Formula	Space group	System	Method	Remark	Net spin moment of the cell [μB]	Largest spin moment on one atom [μB]
rock-salt PbSe	-	neutral Pb vacancy defect (v_Pb), 32-atom supercell	revPBE	-	0.017	0.001
Cs2SnCl6	Fm-3m	neutral Cl vacancy, 36-atom cell	DFT (LDA)	doubtful: the moment doesn't fit the electron count, so bands are partly filled on this k-mesh	0.748	0.212
ZnInAlO4	R3m	neutral Zn vacancy defect (v_Zn), 49-atom supercell	DFT-PBE	-	2	0.271
Zr2PdNiSn2	R3m	neutral Pd-on-Zr antisite defect (Pd_Zr) (10-fold site), 24-atom supercell	DFT-PBEsol	-	0.074	0.009
In3GaAlAs5	Cm	neutral As vacancy (next to 1 Al and 3 In), 30-atom cell	PBE+D3(BJ)	doubtful	0.054	0.005
BN	P-6m2	neutral B vacancy defect (v_B) (site 2 of 2), 36-atom supercell	B3LYP	doubtful	0.497	0.056
GeSi2O6	C2	Ga substituting for Ge, 1 in 4	DFT-PBE	-	1	0.156
Sr2LaFeO6	R-3	Ba substituting for Sr (Ba_Sr), 1/6 substitution	WC	-	9	2.443
Ge2Si3	Cm	neutral Ge vacancy defect (v_Ge) (next to 4 Si), 30-atom supercell	DFT-PBEsol	doubtful	0.360	0.042
Sc4Y2O9	R3	neutral Sc vacancy defect (v_Sc) (5-fold site), 60-atom supercell	DFT-r2SCAN	-	1	0.491
t-LaNbO4	-	neutral Nb self-interstitial (Nb_i), 24-atom supercell	DFT-PBEsol	-	1	0.358
Ge3Si7	P1	neutral Ge vacancy defect (v_Ge) (site 2 of 3), 30-atom supercell	DFT-PBE	doubtful	0.167	0.028